First-principles data

LuCoScSbI2 (R3m)
functional: hybrid DFT (HSE06)
calculated minimum direct band gap: 1.53 eV
calculated fundamental gap including spin–orbit effects: 1.18 eV

Cs2TeF4 (No. 123)
functional: r2SCAN+rVV10
volumetric mass density: 4.32 g/cm³
cohesion energy: 3.54 eV atom⁻¹

K2Pb2O3 (No. 199)
functional: r2SCAN+rVV10
formation enthalpy: -1.45 eV atom⁻¹

YBiO4 (P2/c), (11-1) surface
functional: DFT (r2SCAN)
surface energy per unit area: 0.88 J m⁻²

(101) Be15Al2Si15P32 surface (No. 81)
functional: DFT (r2SCAN)
surface energy per unit area: 1.20 J m⁻²

tetragonal Na3SbS4 (P-421c), (110) surface
functional: DFT (r2SCAN)
surface energy per unit area: 0.27 J m⁻²

(211) Li2MgSiTe4 surface (No. 82)
functional: r2SCAN+rVV10
surface energy per unit area: 0.49 J m⁻²

ScAu2Al (Fm-3m)
functional: revTPSS
volumetric mass density: 11.17 g/cm³
density of states at the Fermi level: 0.46 per eV per atom

BeInGeN3 (Cc)
functional: DFT (r2SCAN)
volumetric mass density: 5.99 g/cm³
E_hull (compound itself excluded from the hull): 54 meV/atom
cohesion energy: 4.54 eV atom⁻¹

(11-20) hexagonal YGaO3 surface (No. 185)
functional: r2SCAN+rVV10
surface energy per unit area: 1.08 J m⁻²

V4Au2C3 (No. 12)
functional: DFT (r2SCAN)
modulus of rigidity: 84 GPa
Young's modulus (Y): 221 GPa

Bi2AuTe5 (No. 166)
functional: RPBE
remark: on (0001)
PZC (RPBE): -0.23 V
EDL capacitance calculated with the RPBE functional: 14.3 μF/cm²

SnGe2O4 (No. 135)
functional: DFT (r2SCAN)
bulk elastic modulus: 74 GPa

Y3Pd15Bi2 (P4/mmm)
functional: DFT (r2SCAN)
calculated E_gap: 0.00 eV

Sc5Hf5C2N8 (R-3m)
functional: DFT (r2SCAN)
formation enthalpy: -1.94 eV atom⁻¹

L10 MnIr (P4/mmm)
functional: r2SCAN, from the Fermi surface
average unscreened plasma frequency: 5.13 eV

LaCoGe3 (No. 107)
functional: DFT (r2SCAN)
bulk elastic modulus: 103 GPa

Zr2Co3Ir (R-3m)
functional: DFT (r2SCAN)
volumetric mass density: 10.27 g/cm³
E_hull (compound itself excluded from the hull): 36 meV/atom
cohesion energy: 5.88 eV atom⁻¹
density of states at the Fermi level: 0.70 per eV per atom

(10-14) VCrC2 surface (No. 166)
functional: DFT (r2SCAN)
remark: on (10−14), next to C and Cr
ΔE‡_diss from H2(g) (r²SCAN): 0.46 eV
r²SCAN barrier height ΔE‡ for dissociating adsorbed H2: 0.54 eV
DFT-r2SCAN transition-state energy for bond cleavage in H2: 0.46 eV
H2 dissociated-state energy with the fragments next to each other (r2SCAN meta-GGA): 0.24 eV

(111) TaPt surface (No. 51)
functional: DFT (r2SCAN)
work function Φ: 4.56 eV

Pt2In2O7 (Fd-3m)
functional: r2SCAN+U
total magnetic moment per atom: 0.00 μ_B/atom

Cs2SrCaBr6 (No. 14)
functional: DFT (r2SCAN)
total magnetic moment per atom: 0.00 μ_B/atom

ScSnF5·H2O (No. 8)
functional: r2SCAN+rVV10
bulk elastic modulus: 30 GPa

L12 Ni3Ge (Pm-3m), (111) surface
functional: DFT (r2SCAN)
remark: on (111), nearest to Ni
H2S dissociated-state energy with the fragments next to each other (r2SCAN meta-GGA): -1.81 eV